First-principles data

compound; space group; system; functional; bulk modulus [GPa]
ordered PbZr0.75Ti0.25O3; Pm; -; r²SCAN; 126
rutile MoO2; -; -; r2SCAN+U+rVV10; 250
hexagonal GeSb4Te7; P-3m1; NSP calculation; r2SCAN+rVV10; 34
MgV2Ru3; P-3m1; -; r²SCAN; 230